NaVF5 (space group Pnma, orthorhombic)
functional: PBE+U
energy of formation: -3.09 eV per atom

HfWZn6 (space group P4/mmm, tetragonal)
functional: PET-OMat-S (machine-learned potential)
elastic constant C44: 82.82 GPa

B20 RuGe (space group P213, cubic)
functional: DFT-PBE
volume: 14.6 Å³ per atom

SrCd2Ag (space group P4/mmm)
functional: r²SCAN+D3(BJ)
remark: doubtful
density of states within about 0.2 eV of the Fermi level: 0.438 states/eV per atom

Au2PbPSb (space group Amm2, orthorhombic), +3.6% axial strain in the [010] direction
functional: PET-OMAD-S (machine-learned potential)
volume: 25.7 Å³ per atom

CsPtNiF6 (space group Imma, orthorhombic)
functional: PBE+U
largest spin moment on one atom: 1.840 μB

Ta2O5 (space group C2/m, monoclinic), +0.8% axial strain in the [010] direction
functional: DFT-PBEsol
lattice constant a: 8.486 Å
lattice constant b: 6.779 Å
lattice constant c: 5.694 Å
density: 5.901 g/cm³
mean distance to the nearest neighbour: 1.877 Å
shortest distance from O to its first shell of neighbours: 1.855 Å
experiment: unstrained Ta2O5 (phase not stated): density 8.2 g/cm³ (printed as specific gravity)

MnFePt (space group P3m1, trigonal)
functional: DFT-r2SCAN
remark: not the ground state
net moment: 2.28 μB per atom